At the r2SCAN (VASP) level, substitutional Zn on the Al site at the (111) intrinsic stacking fault in cubic AlN in F-43m (q = -1) (remark: not checked against measurements; uncertain by about 0.02 eV from the potential step across the fault) shows a dopant segregation energy at the site closest to the fault plane, taken from the side of the polar fault with the lower dopant energy, negative values meaning segregation is favored of 0.381 eV and a minimum segregation energy over sites near the planar fault, for the side of the polar fault on which the defect has the lower energy, negative if bound to the fault of -0.014 eV.
According to rev-vdW-DF2, the CoSi2(110) slab with one Mo atom substituted at the Co site 1.9 Å below its Co/Si-terminated surface (relaxed Mo position: off-site) (remark: this method missed its lab check on pure metals; metastable, as the impurity lies lower away from the site; reference state: metastable, as the impurity lies lower away from the site) has a segregation energy ΔE_seg referenced to a like site 3.8 Å beneath the surface (negative values favour this site) of -0.39 eV.
According to r2SCAN+rVV10 on rescaled rev-vdW-DF2 geometries, Pd in place of one Si atom 1.5 Å below the Si-terminated IrSi(011) surface (axes b < a < c) (remark: the same calculation in rev-vdW-DF2 missed its lab check on pure metals; a whole plane shifted sideways, so it may depend on the slab's size; reference state: a whole plane shifted sideways, so it may depend on the slab's size) has a segregation energy ΔE_seg referenced to a like site 4.5 Å beneath the surface (negative values favour this site) of -0.43 eV.
At the PBEsol on rescaled r2SCAN geometries (VASP) level, He interstitial at the (111) coherent twin boundary in cubic BP in F-43m (rotational twin, defect charge q = 0) (remark: not checked against measurements) shows a ΔE_seg, most favourable site in the fault, negative values favouring segregation of -0.522 eV.
At the rev-vdW-DF2 level, substitutional Ag on one Al site 2.9 Å below the Al-terminated NiAl(100) surface (remark: this method missed its lab check on pure metals) shows a segregation energy ΔE_seg referenced to a like site 5.7 Å beneath the surface (negative values favour this site) of -0.41 eV.
At the RPBE on rescaled rev-vdW-DF2 geometries level, TiN(100) with one Ti at 2.2 Å depth replaced by H (H against the vacancy wall, formation of the vacancy counted) (remark: the same calculation in rev-vdW-DF2 missed its lab check on pure metals; reference state: run without spin, though it may be magnetic) shows a segregation energy ΔE_seg referenced to a like site 4.2 Å beneath the surface (negative values favour this site) of -0.57 eV.
At the RPBE on r2SCAN geometries level, Pt replacing Hf at the I2 fault, (0001) plane, in hexagonal Hf in P6_3/mmc (remark: not checked against measurements; a lower structure may be missing) shows a segregation energy at the site closest to the fault plane (negative = bound) of -0.223 eV and a segregation energy at the lowest-energy site near the fault (negative = bound) of -0.239 eV.